Q: What does PBE0+D3(BJ)-ATM give for AlGaSe8V2 [C2, #5] (-1.5% biaxial strain parallel to (001)) (remark: doubtful: it includes the strain energy of another functional's geometry)?
A: The energy difference ΔE with respect to the unstrained lattice is 2.819 meV/atom.

Task: estimate the DFT-PBE result for LiAgNb2O6 [R3] (+3.6% biaxial strain in the (0001) plane, other dimensions held).
Answer: energy difference ΔE with respect to the unstrained lattice 27.26 meV/atom and average in-plane normal stress (+ tensile, − compressive) 9.089 GPa

Q: What does DFT-PBEsol give for a sheet of WSSe (+2% biaxial strain in its plane)?
A: The energy difference ΔE with respect to the unstrained lattice is 11.73 meV/atom and the average in-plane stress (tensile positive) is 3.114 N/m.

Task: estimate the SevenNet-0 (machine-learned potential) result for O7P2V [P2_1, #4] (+2.4% biaxial strain parallel to (100)).
Answer: energy difference ΔE with respect to the unstrained lattice 4.092 meV/atom and average in-plane normal stress (+ tensile, − compressive) 2.271 GPa

Task: estimate the PET-OMat-S (machine-learned potential) result for Fe6CoPt [P4/mmm] (+3% biaxial strain in the (001) plane).
Answer: energy difference ΔE with respect to the unstrained lattice 11.96 meV/atom and average in-plane normal stress (+ tensile, − compressive) 5.177 GPa

Q: What does DFT-PBE give for cubic perovskite CsF3Hg [Pm-3m, #221] (-1% biaxial strain parallel to (001))?
A: The energy difference ΔE with respect to the unstrained lattice is 1.118 meV/atom and the average in-plane normal stress (+ tensile, − compressive) is -0.882 GPa.

Task: estimate the DFT-PBEsol result for GeN4SiZn2 [P2_1, #4] (-3% biaxial strain parallel to (001)).
Answer: energy difference ΔE with respect to the unstrained lattice 23.59 meV/atom and average in-plane normal stress (+ tensile, − compressive) -11.56 GPa

Task: estimate the PET-OMat-S (machine-learned potential) result for Fe5O8Zn [F-43m, #216] (uniaxial strain ∥ [110]: -1.2%).
Answer: energy difference ΔE with respect to the unstrained lattice 0.929 meV/atom and uniaxial tensile stress (negative in compression) -2.083 GPa

Q: What does DFT (LDA) give for InO4ScZn [R3m, #160] ((0001) in-plane biaxial strain of +3%, no out-of-plane cell relaxation)?
A: The energy difference ΔE with respect to the unstrained lattice is 27.62 meV/atom and the average in-plane normal stress (+ tensile, − compressive) is 11.15 GPa.

Task: estimate the DFT-PBE result for O3PdSr2 [Immm, #71] (-1.5% biaxial strain parallel to (100)).
Answer: energy difference ΔE with respect to the unstrained lattice 6.503 meV/atom and average in-plane normal stress (+ tensile, − compressive) -4.425 GPa

Q: What does PET-OMat-S (machine-learned potential) give for Al2O6TiY [P-3m1, #164] (under +4.5% shear between [1-100] and [0001])?
A: The energy difference ΔE with respect to the unstrained lattice is 8.296 meV/atom and the τ is 5.383 GPa.

Q: What does DFT-PBEsol give for AlGaIn2O6 [P-6m2, #187] (uniaxial strain ∥ [0001]: +0.8%)?
A: The energy difference ΔE with respect to the unstrained lattice is 0.419 meV/atom and the uniaxial tensile stress (negative in compression) is 1.702 GPa.